## ordered W0.8Mo0.2(0001) surface (#166), 18.2 Å film
MACE-MPA-0 (machine-learned potential) results
specific surface energy: 3.92 J/m²

## CdCl2 (R-3m), sheet, 1 layer
LAK results
EA: 3.59 eV

## ordered In0.2Ga0.2Al0.6Sb (#8)
rev-vdW-DF2 results
volume per atom: 31.3 A^3/atom

## GeSiCSn(11-20) surface (#156), 3.7 Å film
PBE results
remark: doubtful: it includes the strain energy of another functional's geometry
specific surface energy: 0.73 J/m²

## Cu2ThSi2(100) surface (#139), 6.1 Å film
PET-MAD-S 1.6 (machine-learned potential) results
specific surface energy: 1.70 J/m²

## In3AsP2 (#99)
PET-OMat-S (machine-learned potential) results
G_VRH: 27.29 GPa
Hill Young's modulus EH: 69.25 GPa
maximum phonon frequency at Γ (simulation cell): 307.6 cm⁻¹

## ordered GaTe0.5Se0.5 (#160), 2D slab, 1 layer
HSE06@PBE results
remark: doubtful
EA: 3.50 eV

## AlB2P2As (#44)
PET-OMat-S+D3(BJ) (machine-learned potential) results
remark: without LO-TO splitting
highest Γ-point phonon frequency: 711 cm⁻¹